First-principles data

Within HSE06@PBE, the (112̄0) surface plane of rhombohedral ordered Mg₀.₅Zn₀.₅Se (No. 160) (thickness t = 8.1 Å) is found to have an electron affinity (EA) of 3.22 eV.